First-principles data

With MACE-MPA-0 (machine-learned potential), we obtain for neutral Ag on the Y site in SrYAgSTe2 (Cmcm) (36 atoms per supercell, pure elements as reference) a ΔEf of 4.1 eV.
Calculations on a neutral La vacancy in CaLa2Zn (P4/mmm) (32 atoms per supercell, pure elements as reference) with rev-vdW-DF2 (remark: doubtful: it includes the strain energy of another functional's geometry) yield a ΔEf of 1.6 eV.
Calculations on a neutral Pt vacancy in Ir3PtAl4 (P4/mmm) (32 atoms per supercell, pure elements as reference) with TPSS (remark: doubtful: it includes the strain energy of another functional's geometry) yield a ΔEf of 1.8 eV.
With MACE-MPA-0 (machine-learned potential), we obtain for a neutral Nb interstitial in Nb3SnS6 (P6322) (40 atoms per supercell, pure elements as reference) a ΔEf of 1.1 eV.
Calculations on neutral interstitial Li in MgHgZn4S6 (P3m1) (36 atoms per supercell, pure elements as reference) with PET-MAD-S 1.6 (machine-learned potential) yield a ΔEf of -0.5 eV.
Calculations on a neutral Mo vacancy in Ta3W3Mo (R3m) (28 atoms per supercell, pure elements as reference) with optB88-vdW (remark: doubtful: it includes the strain energy of another functional's geometry) yield a ΔEf of 4.5 eV.
With r²SCAN+rVV10, we obtain for a neutral Au vacancy in Ni7Au2 (P-31m) (Au-rich limit, 27-atom supercell) (remark: doubtful: it includes the strain energy of another functional's geometry) a ΔEf of 0.4 eV.
With AM05, we obtain for a neutral Al vacancy (site 2 of 2) in Zn3Al2Te6 (R3) (33 atoms per supercell, pure elements as reference) (remark: doubtful: it includes the strain energy of another functional's geometry) a ΔEf of 3.0 eV.